Calculated properties

CdHg2SSe2 (Cmc21) was studied in Stillinger-Weber (force field), where its bulk modulus K equals 56 GPa.
Within MACE-MPA-0 (machine-learned potential), Sr2YCu3O6 (P4/mmm) is found to have a bulk modulus K of 96 GPa.
CsRbH2Cl4 (I422) was studied in r2SCAN, where its bulk modulus K equals 14 GPa.
Within PBEsol, Ga2AlAsTe3 (Cm) is found to have a bulk modulus K of 41 GPa.
Within PBEsol, monoclinic Na6LaLuAs4 (C2/m, No. 12) is found to have a bulk modulus K of 41 GPa.
monoclinic LiFePb2O6 (C2/c, No. 15) was studied in PBEsol (remark: not the ground state), where its bulk modulus K equals 95 GPa.
MgMnAu2 (P4/mmm) was studied in r2SCAN, where its bulk modulus K equals 106 GPa.
Within PET-OMAD-S (machine-learned potential), monoclinic NbW2 (P2_1/m, No. 11) is found to have a bulk modulus K of 242 GPa.
Within PET-MAD-S 1.6 (machine-learned potential), orthorhombic Sr3Pd2As3 (Cmcm, No. 63) is found to have a bulk modulus K of 52 GPa.
BeCdPb2As4 (I-42m) was studied in MACE-MPA-0 (machine-learned potential), where its bulk modulus K equals 54 GPa.
Within PBEsol, RhPt2Zn4 (I4/mmm) is found to have a bulk modulus K of 164 GPa.
Within MACE-MPA-0 (machine-learned potential), monoclinic ordered Pt2ZnSi0.75Ge0.25 (Cm, No. 8) is found to have a bulk modulus K of 108 GPa.
tetragonal Cu2CdSiS4 (I-42m, No. 121) was studied in LDA, where its bulk modulus K equals 92 GPa.
tetragonal Ca4La2As3O2 (I4/mmm, No. 139) was studied in PBEsol, where its bulk modulus K equals 69 GPa.
Within MACE-MPA-0 (machine-learned potential), Y6As5Bi (C2/m) is found to have a bulk modulus K of 71 GPa.
Au3Ag4 (Immm) was studied in MACE-MPA-0 (machine-learned potential), where its bulk modulus K equals 100 GPa.